Computed values

Mn$_{2}$MoO$_{6}$ (P4$_{2}$/mnm) / r²SCAN+U / largest atomic magnetic moment: 3.34 μ_B / volume magnetization μ$_{0M}$: 0.00 T / energy of the lowest non-ferromagnetic order relative to the ferromagnetic state: -8.9 meV per magnetic atom